Computed values

At the r²SCAN level, Ca2AgSc2Ge2O8(AsO4) in I4_1/acd shows a compression modulus of 121 GPa. At the HSE06+D3 level, Ga2As2H2ICl in P3m1 shows a calculated smallest direct gap of 1.43 eV, a calculated band gap including spin-orbit coupling of 1.09 eV, a ρ_calc of 4.24 g/cm³ and an energy relative to competing phases of 51 meV per atom. At the r²SCAN level, BOF in Pca2_1 shows a total magnetic moment per atom of 0.0 Bohr magnetons per atom. At the r²SCAN level, LiLuF4 in Pbcn shows a volume of 17 Å³/atom.